Computed values

formula, symmetry, theory, result
orthorhombic Ba2CoTaO6, Immm, r²SCAN+U shifted to the HSE06 gap, long-wavelength refractive index 2.28; electronic dielectric constant 5.22; refractive index at 589 nm 2.48; optical anisotropy Δn in the long-wavelength limit 0.053; optical anisotropy Δn (589 nm) 0.062; photon energy hν at the 1 per micron onset of direct absorption 2.48 eV
Rb, I41/amd, DFT (r2SCAN), density of electronic states at ε_F 0.88 per eV per atom
Mg2Au3Al2, C2/m, DFT (r2SCAN), Al quadrupolar coupling constant C_Q (absolute value) 5.68 MHz; highest NQR transition frequency for Al 1.70 MHz
tetragonal SrLaCrO4, I4mm, r²SCAN+U, electron effective mass m* 0.73 m_e
kusachiite (Bi2CuO4), -, DFT (r2SCAN), Cu quadrupolar coupling constant C_Q (absolute value) 14.5 MHz; highest NQR transition frequency for Cu 7.24 MHz; oxygen electric field gradient (V_zz) -5.18 ×10²¹ V/m²; oxygen electric field gradient (EFG) asymmetry parameter 0.45; O quadrupolar coupling constant C_Q (absolute value) 3.21 MHz; highest NQR transition frequency for O 0.927 MHz
Mg2Pd6H, Fm-3m, DFT (r2SCAN), density of electronic states at ε_F 0.71 per eV per atom
rhombohedral Mn3CrO6, R-3, r²SCAN+U, electron DOS effective mass 2.5 m_e; N_c at 300 K 1e+20 cm⁻³; energy separation to the next conduction band of the same spin 0.13 eV; energy offset to the CBM of the other spin channel 1.87 eV; effective mass of a hole (m*_h) 4.4 m_e; m_dh* 4.5 m_e
monoclinic TiCoSi, P21/m, DFT (r2SCAN), d_NN(Co–Si) 2.25 Å; d_NN(Ti–Si) 2.56 Å
rhombohedral LaNiO3, -, r²SCAN+U, La 5d orbital occupancy per atom 1.1; band center ε_5d − E_F of occupied La states -3.20 eV; La 4f orbital occupancy per atom 0.2; band center ε_4f − E_F of occupied La states -2.34 eV; Ni 3d orbital occupancy per atom 8.0; band center ε_3d − E_F of occupied Ni states -3.81 eV
Heusler Ru2MnGa, Fm-3m, DFT (r2SCAN), Drude plasma energy ħΩ_p 2.99 eV; √⟨v_F²⟩ 3.22 ×10⁵ m/s; bulk resistivity × electron mean free path 18.6 ×10⁻¹⁶ Ω m²
tetragonal Hf4FeAl, P4/mcc, DFT (r2SCAN), net magnetic moment μ 0.00 μB/atom
triclinic Tl3GeTe3, P-1, r²SCAN with spin–orbit coupling, VB spin splitting 0.00 meV; spin-splitting parameter α of the valence band 0.00 eV Å; conduction-band spin splitting Δ_c 0.00 meV; spin-splitting coefficient α for conduction electrons 0.00 eV Å